Simulation summary

Formula; Symmetry; Method; Remark; top zone-centre optical mode [cm^-1]
tetragonal TaCoO4; I4_1md; r2SCAN; without LO-TO splitting; 867
rhombohedral NbAgCl6; R-3; r²SCAN+rVV10; without LO-TO splitting; 366
orthorhombic PtK2Te2; Immm; r²SCAN+rVV10; without LO-TO splitting; 181
KNa3(SO4)2; P-3; r2SCAN; without LO-TO splitting; 1209
orthorhombic Ga2CaS4; Fddd; r2SCAN; without LO-TO splitting; 411
trigonal Zr7Cs14AsF39; P3; r2SCAN; without LO-TO splitting; 567
schiavinatoite (NbBO4); -; r²SCAN+D4; without LO-TO splitting; 992
Li2BiInS4; P2/m; r2SCAN; without LO-TO splitting; 291